Simulation summary

Q: What does LAK on r²SCAN geometries give for an O atom (bonded to 1 In, 1 Ga and 1 Zn; 2.91 Å from the defect) at an O vacancy holding one H (charge -1; as H on metal; the missing O was bonded to 3 Ga; nearest metals Ga at 1.7 Å, Ga at 1.7 Å, Ga at 1.7 Å, Ga at 3.5 Å and Ga at 3.7 Å) in amorphous In-Ga-Zn oxide (In:Ga:Zn = 1:4:1) (remark: such values missed their lab check; a learned potential made the glass; metals trap two of the electrons, and in HSE06 such forms are almost never as stable as charge +1; the sign means little, as η is near 1)?
A: The quadrupole coupling C_Q of ¹⁷O is -4.36 MHz.